DFT results

DFT-r2SCAN gives LaMg2PtAu (I4mm) an electrons per atom (filled shells, La 5d) of 2.2, a band centre from the Fermi level (filled shells, La 5d) of -2.59 eV, an electrons per atom (filled shells, La 4f) of 0.2, a band centre from the Fermi level (filled shells, La 4f) of -2.21 eV, an electrons per atom (filled shells, Pt 5d) of 9.3 and a band centre from the Fermi level (filled shells, Pt 5d) of -3.35 eV.
DFT-r2SCAN predicts that Ti6MnRh5 (Cmmm) has an electrons per atom (filled shells, Ti 3d) of 2.8, a band centre from the Fermi level (filled shells, Ti 3d) of -2.79 eV, an electrons per atom (filled shells, Mn 3d) of 6.0, a band centre from the Fermi level (filled shells, Mn 3d) of -1.83 eV, an electrons per atom (filled shells, Rh 4d) of 8.3 and a band centre from the Fermi level (filled shells, Rh 4d) of -3.75 eV.
r²SCAN+U+rVV10 gives Fe2OsBr8 (C2/m) an electrons per atom (filled shells, Fe 3d) of 6.2, a band centre from the valence band top (filled shells, Fe 3d) of -3.89 eV, an electrons per atom (filled shells, Os 5d) of 6.3, a band centre from the valence band top (filled shells, Os 5d) of -2.98 eV, an electrons per atom (filled shells, Br 4p) of 5.4 and a band centre from the valence band top (filled shells, Br 4p) of -2.55 eV.
r²SCAN+U predicts that Bi12MnO20 (C2) has an electrons per atom (filled shells, O 2p) of 5.0 and a band centre from the valence band top (filled shells, O 2p) of -3.34 eV.
DFT-r2SCAN gives ScRu3Ga4 (Pmma, orthorhombic) an electrons per atom (filled shells, Ga 4p) of 2.1 and a band centre from the Fermi level (filled shells, Ga 4p) of -3.93 eV.
DFT-r2SCAN predicts that Ni3Bi2S2 (R-3m, rhombohedral) has an electrons per atom (filled shells, S 3p) of 4.6 and a band centre from the Fermi level (filled shells, S 3p) of -4.95 eV.
r²SCAN+rVV10 gives RuBr4F6 (P21/c) an electrons per atom (filled shells, Ru 4d) of 5.2, a band centre from the valence band top (filled shells, Ru 4d) of -5.10 eV, an electrons per atom (filled shells, Br 4p) of 4.7, a band centre from the valence band top (filled shells, Br 4p) of -2.49 eV, an electrons per atom (filled shells, F 2p) of 5.5 and a band centre from the valence band top (filled shells, F 2p) of -3.93 eV.
DFT-r2SCAN predicts that Ba2Pt8As (Amm2, orthorhombic) has an electrons per atom (filled shells, Ba 5p) of 6.0, a band centre from the Fermi level (filled shells, Ba 5p) of -12.66 eV, an electrons per atom (filled shells, Pt 5d) of 9.0, a band centre from the Fermi level (filled shells, Pt 5d) of -2.98 eV, an electrons per atom (filled shells, As 4s) of 1.6 and a band centre from the Fermi level (filled shells, As 4s) of -12.45 eV.